Computed values

Formula & Theory & Remark & Minimum energy thermochemically required for the reaction at 0 K [eV] \\
\hline
gas-phase dissociative electron attachment e⁻ + RhMeCl → RhCl⁻ + CH3 & PBE0-D3(BJ)//ωB97X-D3(BJ) & not checked against measurements & 0.63 \\
electron-impact fragmentation of CuCl(OH2) gas into the cation Cu(OH2)⁺ and the atomic anion Cl⁻ & B2GP-PLYP-D3(BJ)//ωB97X-D3(BJ) & not checked against measurements & 7.41 \\
gas-phase dissociative ionization e⁻ + BCl(OiPr) → B(OiPr)⁺ + Cl + 2 e⁻ & ωB97M-V//ωB97X-D3(BJ) & not checked against measurements & 11.68 \\
gas-phase dissociative electron attachment e⁻ + ZnCl2(OMe2) → ZnCl2⁻ + Me2O & PBE0-D3(BJ)//ωB97X-D3(BJ) & not checked against measurements & -0.45 \\